amorphous SiO2 with 4.1 OH per nm², band of the bend of OH bonded to Si (the higher in wavenumber of 2 such; one mode per cell) at the reacting site after the step O-H* + SiMe3(OMe) → O-SiMe2(OMe)* + CH4, 1.5 nm² cell
functional: rev-vdW-DF2
remark: such values missed their lab check in r2SCAN+rVV10; one small patch, and a learned potential made the glass; the product may have lower forms
harmonic wavenumber: 1210 cm-1